Calculated properties

PBEsol ΔSCF on r2SCAN+rVV10 geometries predicts that a surface Zr atom (bonded to 6 O, and to N of the adsorbate; 1.5 Å below the adsorbate-free surface's top heavy atom; one of 2 alike) beside the adsorbed product of the step O-H* + Ti(NMe2)4 → O-Ti(NMe2)3* + HNMe2 on hydroxylated monoclinic ZrO2(-111), with 4.5 bridging OH per nm² (coverage 0.75 per nm²) (remark: its lab check passed, but had no case like this; its calibration, in a metal, may not carry over; the product may have lower forms; less sure for a transition metal in a compound) has a Zr 3d5/2 core ionization energy (relative to the vacuum level of the surface with no adsorbate, calibrated using one experimental peak) of 185.67 eV.